DFT (PBEsol) run on monoclinic Ge2MoSi4W2 (C2) finished: mean distance from Si to its 10 nearest neighbours = 2.642 Å, mean distance from Ge to its 10 nearest neighbours = 2.652 Å
DFT-LDA run on monoclinic Ge3MoSi3W2 (C2) finished: mean distance from Si to its 10 nearest neighbours = 2.644 Å, mean distance from Ge to its 10 nearest neighbours = 2.647 Å